DFT-PBEsol gives neutral hydrogen at an interstitial site in ordered WSe0.5Te1.5 (space group P-3m1) (48-atom supercell, elemental reference states) (remark: doubtful: it includes the strain energy of another functional's geometry) a defect formation energy of 0.35 eV.

SevenNet-l3i5 (machine-learned potential) gives a neutral vacant strontium site in Sr2TiOsO6 (space group Fm-3m) (40-atom supercell, elemental reference states) a defect formation energy of 4.59 eV.